DFT results

orthorhombic HfZr3O8 [Amm2, no. 38], +2.25% uniaxial deformation along [010] / CHGNet 0.3.0+D3(BJ) (machine-learned potential) / energy relative to the unstrained structure 2.948 meV/atom / uniaxial tensile stress (negative in compression) 3.917 GPa